With r2SCAN, we obtain for HfO₂:Y (Pca2₁, 12.5% cation-site substitution, 3.12% of O sites vacant for charge balance) (ε = +2% (biaxial), (111) film, Hf₂₈Y₄O₆₂ SQS supercell, uniform P reversal, oxygen moving across the cation planes via a Pbcm structure) (remark: the same calculation in r2SCAN+rVV10 missed its lab check; real films switch at far lower fields) a homogeneous-switching coercive field from the path's steepest slope, forward of 22.6 MV/cm and a homogeneous-switching coercive field from the path's steepest slope, backward of 30.2 MV/cm.
Calculations on polar orthorhombic (Pca21) Hf0.5Zr0.5O2 with La on 6.25% of the cation sites and H on 3.12% of the anion sites (stress-free, one quasi-random Hf15Zr15La2O62H2 cell, uniform polarization reversal with oxygen crossing the cation planes, through Pbcm) with r2SCAN+rVV10 (remark: this method missed its lab check; real films switch at far lower fields) yield a homogeneous-switching coercive field from the path's steepest slope, forward of 15.3 MV/cm and a homogeneous-switching coercive field from the path's steepest slope, backward of 15.1 MV/cm.
With PBEsol, we obtain for Hf₀.₅Zr₀.₅O₂:Sc (Pca2₁, 12.5% cation-site substitution, 3.12% of O sites vacant for charge balance) (ε = 0% (biaxial), (111) film, Hf₁₄Zr₁₄Sc₄O₆₂ SQS supercell, uniform P reversal, oxygen moving across the cation planes via a Pbcm structure) (remark: the same calculation in r2SCAN+rVV10 missed its lab check; real films switch at far lower fields) a homogeneous-switching coercive field from the path's steepest slope, forward of 19.9 MV/cm and a homogeneous-switching coercive field from the path's steepest slope, backward of 18.1 MV/cm.
With r2SCAN+rVV10, we obtain for polar Pca2₁ ZrO₂ with cation-site Nb and anion-site N fractions of 6.25% and 3.12% respectively (zero external stress, single Zr₃₀Nb₂O₆₂N₂ SQS cell, concerted ferroelectric switching via tetragonal geometry) (remark: this method missed its lab check; real films switch at far lower fields) a homogeneous-switching coercive field from the path's steepest slope, forward of 8.7 MV/cm and a homogeneous-switching coercive field from the path's steepest slope, backward of 10.2 MV/cm.